DFT results

CdNpTiO$_{6}$ (space group P$\bar{3}$1c)
functional: r2SCAN+U
volume: 13.1 Å³/atom

MgTiN$_{2}$ (space group I4$_{1}$/amd)
functional: r2SCAN meta-GGA
volume: 9.7 Å³/atom

EuRuB (space group P4/nmm)
functional: r2SCAN+rVV10
volume: 20.3 Å³/atom

Sc$_{2}$Ir$_{5}$B$_{2}$P (space group P4/mbm)
functional: r2SCAN meta-GGA
volume: 13.1 Å³/atom

MnCmGeO5 (space group P-1)
functional: r2SCAN+U
volume: 12.3 Å³/atom

Y2VPd9 (space group P4/mmm)
functional: r2SCAN meta-GGA
volume: 16.3 Å³/atom

Cu$_{2}$AlGeS$_{4}$ (space group I$\bar{4}$2m)
functional: r2SCAN meta-GGA
volume: 19.3 Å³/atom

Cs3AuPo (space group P63/m)
functional: r2SCAN+rVV10
volume: 47.7 Å³/atom

CaAu2Bi (space group Amm2)
functional: r2SCAN meta-GGA
volume: 24.5 Å³/atom

RbK2CeBr6 (space group P2_1/c)
functional: r2SCAN+U
volume: 39.1 Å³/atom

K$_{3}$Y$_{3}$ZrS$_{8}$ (space group R$\bar{3}$m)
functional: r2SCAN+rVV10
volume: 26.5 Å³/atom

Sr$_{2}$AgAu$_{6}$Al (space group C2/m)
functional: r2SCAN meta-GGA
volume: 23.6 Å³/atom

MgAgAl (space group Amm2)
functional: r2SCAN meta-GGA
volume: 18.2 Å³/atom

CrIrPd$_{2}$ (space group P4/mmm)
functional: r2SCAN meta-GGA
volume: 14.4 Å³/atom

MnAlGeO$_{5}$ (space group Pnnm)
functional: r2SCAN+U
volume: 12.2 Å³/atom

In$_{5}$SnBi (space group P4/mmm)
functional: r2SCAN meta-GGA
volume: 28.8 Å³/atom

Rb$_{2}$Hg$_{2}$CdSe$_{4}$ (space group C2/m)
functional: r2SCAN+rVV10
volume: 29.2 Å³/atom

SrZn$_{2}$Sn$_{2}$ (space group P2$_{1}$/m)
functional: r2SCAN meta-GGA
volume: 24.3 Å³/atom

ThCuSi (space group P$\bar{6}$m2)
functional: r2SCAN meta-GGA
volume: 20.2 Å³/atom

BaLaMgTaO6 (space group F-43m)
functional: r2SCAN meta-GGA
volume: 13.0 Å³/atom

Ho$_{2}$Co$_{3}$Ge$_{5}$ (space group C2/c)
functional: r2SCAN meta-GGA
volume: 15.9 Å³/atom

PtZr$_{6}$Br$_{15}$ (space group Im$\bar{3}$m)
functional: r2SCAN+rVV10
volume: 28.4 Å³/atom

Zr$_{2}$Co$_{2}$Ir$_{2}$ZnIn (space group P$\bar{4}$m2)
functional: r2SCAN meta-GGA
volume: 15.8 Å³/atom

Rb$_{3}$K$_{2}$OsO$_{6}$ (space group C2/m)
functional: r2SCAN meta-GGA
volume: 17.7 Å³/atom

AgCd$_{2}$GaSe$_{2}$S$_{2}$ (space group Pm)
functional: r2SCAN+rVV10
volume: 25.0 Å³/atom

Sc$_{2}$ZnIn (space group P4/mmm)
functional: r2SCAN meta-GGA
volume: 20.3 Å³/atom

CaLaPtAu (space group F$\bar{4}$3m)
functional: r2SCAN meta-GGA
volume: 23.9 Å³/atom

Rh$_{2}$TiSb (space group I4/mmm)
functional: r2SCAN meta-GGA
volume: 15.6 Å³/atom

SrPtCuGa$_{5}$ (space group Imm2)
functional: r2SCAN meta-GGA
volume: 18.3 Å³/atom

Tl5AsBr8 (space group F-43m)
functional: r2SCAN+rVV10
volume: 40.2 Å³/atom

Sc$_{4}$Pd$_{5}$Pt (space group C2/m)
functional: r2SCAN meta-GGA
volume: 17.0 Å³/atom

CsK2UF6 (space group R3)
functional: r2SCAN+U
volume: 22.4 Å³/atom